Simulation summary

At the r2SCAN+rVV10 with dielectric-dependent hybrid r2SCAN band edges level, the hexagonal ZnO(0001)A/cubic Si(111) interface, coincidence cell 2 (remark: this method missed its lab check) shows a conduction offset (film less substrate) of 0.60 eV.